DFT results

PET-OMAD-S (machine-learned potential) run on WNi₄ intermetallic in I4/m, No. 87, under uniaxial strain of -2.4% in the [110] direction (remark: without LO-TO splitting) finished: highest Γ-point phonon frequency = 271 cm-1
WC run on Ba3Ca in Fm-3m, on the lattice of Ba3Sr (remark: doubtful) finished: mean carrier speed at the Fermi energy = 1.927 10⁵ m/s
HSE06 run on MgZnSn2O6 in Imm2 finished: maximum zone-centre phonon frequency ω_max of the modelled cell = 770.6 cm-1, mixing energy relative to ZnSnO₃ and MgSnO₃ in the Amm2 structure = 0.385 meV atom⁻¹
GLLB-SC run on 4H-ZnS, under uniaxial strain of +2.4% in the [112̄0] direction finished: computed smallest direct gap = 3.562 eV; vs measured: unstrained ZnS (4H, P63mc): band gap = 3.85 eV